{"formula": "I4/mmm CaO2(001) on Immm Na2PtO2(001)", "xc": "r²SCAN+rVV10", "work of separation [J m⁻²]": 0.87, "shortest nearest-neighbor distance across the interface [Å]": 2.26, "interface dipole barrier [eV]": 1.18}
{"formula": "RbAu (110)/BeF₂ (101̄1) heterostructure", "xc": "r²SCAN+rVV10 with HSE06 band edges", "valence band step from BeF₂ to RbAu [eV]": 8.23, "conduction band step from BeF₂ to RbAu [eV]": -2.66}
{"formula": "VB₂ (101̄1) on top of KN₃ (112)", "xc": "r²SCAN+rVV10", "remark": "this method failed a lab check: work of separation", "work of separation [J m⁻²]": 0.52}
{"formula": "Pd (111) deposited on HfO₂ (110) (polar orthorhombic hafnia type)", "xc": "r²SCAN+rVV10", "remark": "this method failed a lab check: a work of adhesion's change between two substrates", "work of separation [J m⁻²]": 1.68, "work of adhesion (lesser of the work of separation and twice the metal surface energy) [J m⁻²]": 1.68, "contact angle [°]": 96}
{"formula": "film of Ru₂Si on Si (111), with Be segregation", "xc": "r²SCAN with HSE06 band edges", "remark": "this method failed its lab check", "Schottky barrier Φn [eV]": 0.70, "Schottky barrier Φp [eV]": 0.42}
{"formula": "In (101) deposited on orthorhombic perovskite-structured LaGaO₃ (120)", "xc": "r²SCAN+rVV10", "remark": "this method failed a lab check: a work of adhesion's change between two substrates", "work of separation [J m⁻²]": 0.73, "work of adhesion (lesser of the work of separation and twice the metal surface energy) [J m⁻²]": 0.73, "contact angle [°]": 65}
{"formula": "TiW (110) [bcc (110)] on top of Ag₂SiO₃ (011)", "xc": "r²SCAN+rVV10", "shortest nearest-neighbor distance across the interface [Å]": 2.04, "interface dipole barrier [eV]": 0.47}
{"formula": "Pm-3m ScRh3(110) on P63/mmc BN(0001)", "xc": "r²SCAN+rVV10", "remark": "this method failed a lab check: work of separation", "work of separation [J m⁻²]": 0.87}